Calculated properties

SiOCH model surface of methylated a-SiO2 (2.8 Si-CH3/nm², 1.4 OH/nm²), Si2H6 adsorbed, 1.45 nm² cell by optB88-vdW//r2SCAN+rVV10 (remark: not checked against measurements; one patch of a glass that a learned potential made; the slab may have a lower form) => molecular adsorption energy (negative if bound) -0.61 eV
bare W(110), MoO2Cl2 adsorbed on a full inhibitor layer of butanethiol (bound by BuSH → C4H9* + S* + ½ H2; 2.7 per nm²), 1.48 nm² cell by rev-vdW-DF2//r2SCAN+rVV10 (remark: not checked against measurements; the adsorbed precursor is ionized, so this holds only at about one per cell) => molecular adsorption energy (negative if bound) -0.78 eV
bare Ru(0001) surface, H2 adsorbed on a full inhibitor layer of ethanol (bound by EtOH → C2H5O* + ½ H2; 5.7 per nm²), 1.57 nm² cell by optB88-vdW//r2SCAN+rVV10 (remark: r2SCAN+rVV10 missed its lab check on layers' densities and losses; includes a rearrangement of the surface; the adsorbed molecule has a nearly broken bond) => molecular adsorption energy (negative if bound) -0.02 eV
NH2/NH-terminated amorphous Si3N4 (4.3 NH2/nm², 4.3 NH/nm²), tetrakis(dimethylamido)hafnium adsorbed on a full inhibitor layer of acetylacetone (enol) (bound by Hacac + NH2* → C5H7O2* + NH3; 3.4 per nm²), 1.16 nm² cell by HSE06-D3(BJ)//r2SCAN+rVV10 (remark: not checked against measurements; one patch of a glass that a learned potential made; the slab has a lower form) => molecular adsorption energy (negative if bound) -0.93 eV